Computed values

Q: What does OFR2 give for MnWB4 (Immm) (remark: doubtful: the cell and its end members may not have kept one structure)?
A: The MnB2–WB2 mixing energy (P6/mmm endmembers as reference) is -1.531 meV/atom.